Calculated properties

monoclinic GaAlO3 in C2/m, (100) surface, 17.7 Å film
functional: PBEsol
VBM depth below vacuum: 7.1 eV